harmonic transition-state theory on r2SCAN+rVV10//rev-vdW-DF2 run on AlH(CH3)Cl* → AlHCl* + CH3* on Al/Ir-terminated IrAl(110) (remark: the same calculation in rev-vdW-DF2 missed its lab check on barriers) finished: log10 of the fraction of gas-phase collisions with the surface that lead to reaction at 300 °C = 0.0
harmonic transition-state theory on RPBE//rev-vdW-DF2 run on dissociation step O2(a) → 2 O(a) over Ir(111) with an adlayer of 1.9 CH2CHCH2 per nm², surface cell area 1.03 nm² (remark: any barrier to entering the layer is left out) finished: decadic logarithm of the reactive sticking coefficient at 300 °C in the absence of blocking by the layer = 0.0
harmonic transition-state theory on RPBE//rev-vdW-DF2 run on reaction Ni(CH2CHCH2)(Cp)* → Ni(Cp)* + CH2CHCH2* on Al/Ni-terminated NiAl(110) precovered with 2.1 CH2CHCH2 per nm², surface cell area 0.94 nm² (remark: DFT didn't follow the whole path; may be too fast, as any rise to the separated fragments isn't counted) finished: decadic logarithm of the reactive sticking coefficient at 300 °C in the absence of blocking by the layer = -20.7
harmonic transition-state theory on rev-vdW-DF2 run on reaction Ru(EtCp)(dmpd)* → Ru(dmpd)* + (EtCp)* on Ru(0001) precovered with 7.5 O per nm², 1.59 nm² cell, dmpd: 2,4-dimethylpentadienyl (remark: this method missed its lab check on clean surfaces' barriers; any barrier to entering the layer is left out; DFT didn't follow the whole path; may be too fast, as any rise to the separated fragments isn't counted) finished: decadic logarithm of the reactive sticking coefficient at 300 °C in the absence of blocking by the layer = -5.7
harmonic transition-state theory on rev-vdW-DF2 run on the reaction SiHCl3* → SiCl3* + H* on Si-terminated tetragonal MoSi2(112) precovered with 12.1 O per nm², 1.24 nm² cell (remark: this method missed its lab check on clean surfaces' barriers; the layer has a lower arrangement that the search missed; the surface itself rearranges; may include a further rebuilding of the surface; only an estimate, as no saddle converged) finished: decadic logarithm of the reactive sticking coefficient at 300 °C in the absence of blocking by the layer = -8.1
harmonic transition-state theory on RPBE//rev-vdW-DF2 run on dissociation of adsorbed SiH4 to adsorbed SiH3 and H on Rh(111) with 1.9 preadsorbed acetylacetonate ligands per nm², 1.57 nm² cell, acac: acetylacetonate (remark: any barrier to entering the layer is left out; the saddle is mainly another motion than the bond's breaking) finished: decadic logarithm of the reactive sticking coefficient at 300 °C in the absence of blocking by the layer = -7.5
harmonic transition-state theory on rev-vdW-DF2 run on CH3CH2OH* → CH3CH2O* + H* on Mo(110) already carrying 5.3 × 10¹⁴ Br adatoms/cm², surface cell area 1.12 nm² (remark: this method missed its lab check on clean surfaces' barriers; the layer rearranges into a higher form than its reference, and a lower one may exist; any barrier to entering the layer is left out) finished: decadic logarithm of the reactive sticking coefficient at 300 °C in the absence of blocking by the layer = -0.8
harmonic transition-state theory on RPBE//rev-vdW-DF2 run on reaction Cu(hfac)(vtms)* → Cu(CF3C(O)CC(CF3)O)(vtms)* + H* on Al-terminated θ-CuAl2(001) precovered with 15.9 Al per nm², 1.83 nm² cell, hfac: hexafluoroacetylacetonate, vtms: vinyltrimethylsilane, SiC5H12 (remark: the barrier may be far too high, as the path may not begin at the reactant's lowest pose; may be too fast, as any rise to the separated fragments isn't counted) finished: log10 of the fraction of gas-phase collisions with the surface that lead to reaction at 300 °C = -17.7
harmonic transition-state theory on rev-vdW-DF2 run on the reaction SiH4* → SiH3* + H* on Si-terminated C54-TiSi2(111) precovered with 4.4 CH3CH(CH3)O per nm², 1.36 nm² cell (remark: this method missed its lab check on clean surfaces' barriers; the layer has a lower arrangement that the search missed; the surface itself rearranges; counts from the reactant's rearranged layer; the top may be too high, as its layer is in a higher form than the reactant's; the search may have missed a lower arrangement of the layer) finished: decadic logarithm of the reactive sticking coefficient at 300 °C in the absence of blocking by the layer = -7.9
harmonic transition-state theory on r2SCAN+rVV10//rev-vdW-DF2 run on Al(acac)I2* → Al(acac)I* + I* on the Al/Co-terminated CoAl(110) surface, acac: acetylacetonate (remark: the same calculation in rev-vdW-DF2 missed its lab check on barriers; the barrier may be far too high, as the path may not begin at the reactant's lowest pose; the slab's lower magnetic state isn't used) finished: log10 of the fraction of gas-phase collisions with the surface that lead to reaction at 300 °C = 0.0
harmonic transition-state theory on RPBE//rev-vdW-DF2 run on reaction CO2* → CO* + O* on Si-terminated CoSi2(111) precovered with 3.6 CO per nm², surface cell area 1.12 nm² (remark: any barrier to entering the layer is left out) finished: decadic logarithm of the reactive sticking coefficient at 300 °C in the absence of blocking by the layer = -9.6
harmonic transition-state theory on RPBE//rev-vdW-DF2 run on Ta(CH3)3Cl2(a) → Ta(CH3)2Cl2(a) + CH3(a) at the Si-terminated TaSi2(10-12) surface finished: log10 of the fraction of gas-phase collisions with the surface that lead to reaction at 300 °C = -19.3